DFT results

formula	system	theory	remark	result
hydroxylated α-Al2O3(0001) termination with 15.3 μ-OH/nm²	Cl atom (in Cl4Mo; bonded to Mo; one of 4 alike) of the adsorbed product of the step O-H* + MoCl5 → O-MoCl4* + HCl, surface coverage 0.73 nm⁻²	r²SCAN ΔSCF on r²SCAN+rVV10 geometries	its lab check passed, but had no case like this; the product may have lower forms	chlorine 2p3/2 ionisation energy referred to the adsorbate-free surface's vacuum level after calibration against a single measured line 202.74 eV
hydroxylated monoclinic HfO2(-111), with 2.3 terminal OH and 2.3 bridging OH per nm²	band of the C-F stretch of CF bonded to C and two F (mixed with the skeletal bend at C bonded to C and three F; one mode per cell) at the reacting site after the step OH* + CF3COOH → O2CCF3* + H2O, 1.3 nm² cell	DFT-PBEsol	not checked against measurements; the product may have lower forms	absolute IR intensity A per cell (E-field perpendicular to the surface) 100 km/mol
hydrolytic cleavage of the Si–N bond of SiF2-NH in the cyclic silicon nitride cluster SiF2NH(SiH2NH)2 by aqueous acid (H3O⁺)	3 additional explicit water molecules, 1 M etchant, associative mechanism	r²SCAN-D4/SMD//B3LYP-D4	this method missed its lab check	Gibbs free energy of the product complex relative to the separated reactants at 25 °C -57.0 kJ/mol
rock salt Al0.75Sc0.25N with In on 2.08% of the cation sites	stress-free, one quasi-random Al35Sc12InN48 cell	r²SCAN+rVV10	-	average Bader charge of Al 2.53 e; average Bader charge of Sc 1.90 e; average Bader charge of In 1.69 e; average Bader charge of N -2.35 e